{"formula": "PbHg₆S₇", "sg": "#160", "case": "in the PbCd₆S₇ lattice", "xc": "PBE", "mean NN distance [Å]": 2.586, "mean Hg-site bond distance (CN = 4) [Å]": 2.578}
{"formula": "KAu₃S₂", "sg": "#12", "xc": "PET-MAD-S 1.6 (machine-learned potential)", "volume per atom [Å3/atom]": 26.6}